Simulation summary

harmonic transition-state theory on RPBE//rev-vdW-DF2 gives the reaction HCl* → Cl* + H* on Ru/Si-terminated CsCl-type RuSi(110) precovered with 8.2 Cl per nm² (0.97 nm² cell) (remark: the surface itself rearranges; the layer has a lower arrangement that the search missed; the layer rearranges into a higher form than its reference, and a lower one may exist; the search may have missed a lower arrangement of the layer) a log10 of the forward rate constant in s⁻¹ (200 °C) of -0.1, a log10 of the forward rate constant in s⁻¹ (300 °C) of 1.9 and a log10 of the forward rate constant in s⁻¹ (400 °C) of 3.3.